Calculated properties

According to GGA-PBEsol, tetragonal La3FeAl2O9 (P4/mmm, #123) (-1% biaxial strain in the (001) plane) has a near-Fermi-level density of states (DOS, window half-width ≈ 0.4 eV) of 0.172 states/eV per atom, a spin polarization near the Fermi level of -55.26 %, a strain energy of 3.015 meV/atom and an average in-plane stress (tensile positive) of -4.357 GPa.

According to PBE+D3(BJ), monoclinic WSTe (Pm, #6) (-2% uniaxial strain along [010]) has a near-Fermi-level density of states (DOS, window half-width ≈ 0.4 eV) of 0.317 states/eV per atom, a strain energy of 3.884 meV/atom and a stress along the uniaxial loading direction (positive for tension) of -2.796 GPa.